| Compound | Space group | Theory | Reflectivity for light of wavelength 450 nm [%] | Reflectivity for light of wavelength 550 nm [%] | Reflectivity for light of wavelength 633 nm [%] | Reflectivity for light of wavelength 650 nm [%] |
|---|---|---|---|---|---|---|
| TiCoNiGa intermetallic | F-43m | r²SCAN | 45 | 53 | 57 | 56 |
| EuB6 | Pm-3m | r²SCAN | 31 | 24 | 21 | 20 |
| SrCaGa4 intermetallic | Immm | r²SCAN | 33 | 49 | 53 | 53 |
| ScCo4Sn | F-43m | r²SCAN | 58 | 63 | 68 | 68 |
| Mn2Au intermetallic | I4/mmm | r²SCAN | 42 | 47 | 48 | 47 |
| Y2PdZn16 intermetallic | R3m | r²SCAN | 60 | 55 | 56 | 57 |
| Hf2AuAl intermetallic | P4/mmm | r²SCAN | 49 | 53 | 55 | 55 |
| La3Tl intermetallic | Pm-3m | r²SCAN | 61 | 66 | 67 | 67 |
| Nb2RuAl3 intermetallic | P6_3/mmc | r²SCAN | 53 | 52 | 55 | 55 |
| IrPd2Al4 intermetallic | Cmmm | r²SCAN | 41 | 54 | 53 | 53 |
| gamma-titanium aluminide | P4/mmm | r²SCAN | 50 | 50 | 51 | 52 |
| VMo2Rh3 | Cmmm | r²SCAN | 67 | 66 | 68 | 68 |
| TiRh5P (titanium rhodium phosphide) | P4/mmm | r²SCAN | 63 | 55 | 54 | 55 |
| PdBi intermetallic | P6_3/mmc | r²SCAN | 59 | 68 | 73 | 74 |
| BaAgIn3 intermetallic | I4mm | r²SCAN | 57 | 53 | 58 | 60 |
| La2MgIr4Ge3 (lanthanum magnesium iridium germanide) | P-4m2 | r²SCAN | 48 | 50 | 46 | 47 |